According to DFT-r2SCAN, Ba2ScPaO6 (space group Fm-3m) has an energy above the ground-state hull of 5 meV atom⁻¹, a crystal binding energy relative to isolated atoms of 6.80 eV atom⁻¹, a mass per unit volume of 6.85 g/cc and a spin-orbit-corrected formation energy per atom of -3.657 eV atom⁻¹.
At the r²SCAN+rVV10 level, La4AgSe2S (space group P2/m) shows a per-atom electron population of the occupied Ag(4d) states of 9.7, a normalized first moment of the occupied Ag 4d projected density of states about EF of -5.51 eV, a per-atom electron population of the occupied La(5d) states of 2.2, a normalized first moment of the occupied La 5d projected density of states about EF of -2.57 eV, a per-atom electron population of the occupied La(4f) states of 0.2 and a normalized first moment of the occupied La 4f projected density of states about EF of -2.54 eV.